With MACE-MPA-0 (machine-learned potential), we obtain for Zr2TiNiSi4 [Pm] a V/N of 15.4 Å3/atom.
Calculations on Zn8S2Se3Te3 [Pm] (-4.5% biaxial strain in the (001) plane, other dimensions held) with PBEsol (remark: doubtful: the gap is so narrow that the bands may be inverted) yield an electron effective mass of 0.09 mₑ.
With PBEsol, we obtain for Pd [Fm-3m] a K_0 of 205 GPa. In the lab, Pd (Fm-3m) shows a bulk modulus of 176 GPa (cast).
Calculations on AuCu₂ [Fd3̄m, cubic] with PET-OMat-S (machine-learned potential) yield a V/N of 13.8 Å3/atom.